Calculated properties

| Compound | Case | Method | Result |
|---|---|---|---|
| hydrogen-covered silicon (001)-2×1 surface with its in-plane lattice parameter changed by −1.5% | neutral Ge atom on Si's site, 2.29 nm² cell | r2SCAN+rVV10 | mean bond length ⟨d(Ge–host)⟩ for Ge at a site in the 6th atomic layer 2.37 Å; mean length of the Ge atom's bonds to the host (in the ninth atomic layer) 2.37 Å |
| clean Si(001)-(2×1) with a top layer of As | reaction Ge (adatom) + As (top layer) → Ge (top layer) + As (adatom) (incorporation of an adatom), 2.36 nm² cell | r2SCAN+rVV10 | avg. Ge-substrate bond distance (adatom) 2.46 Å |